Calculations on TiSi3O8 (space group P2/m) with DFT (r2SCAN) yield an average Ti-site bond length (6 nearest neighbors) of 1.930 Å.
Calculations on SnNi6Mn (space group P4/mmm) with DFT (PBEsol) yield a DOS within ~0.2 eV of EF of 0.980 states/eV per atom, an electron spin polarization in an energy window around EF of -9.67 % and a largest on-site spin moment of 3.080 Bohr magnetons.
With DFT (PBEsol), we obtain for Sc3Au3S3Te2Se (space group Cm) (at the lattice parameters of Au3In3S3Te2Se) a mean nearest-neighbor separation of 2.550 Å and an average Sc-site bond length (4 nearest neighbors) of 2.596 Å.
With DFT (r2SCAN), we obtain for α-CdSO4 (remark: doubtful: it includes the strain energy of another functional's geometry) a ΔHf of -1.57 eV atom⁻¹. As measured, it has a formation enthalpy of -222.22 kcal/mol (291 K).
Calculations on Se (space group C2221) (-3% [010] uniaxial strain, lateral dimensions fixed) with rev-vdW-DF2 yield a CBM effective mass of 0.82 mₑ.
With MACE-MPA-0 (machine-learned potential), we obtain for Ni3Co3Mo4 (space group P3m1) a ΔHf of 0.23 eV atom⁻¹.
With DFT (r2SCAN), we obtain for Zn5PbSe6 (space group P3m1) a CBM effective mass of 0.82 mₑ.
Calculations on C9H5N (space group P-1) (at p = 2 GPa) with HSE06+D3(BJ) (remark: doubtful) yield a CBM effective mass of 2.25 mₑ.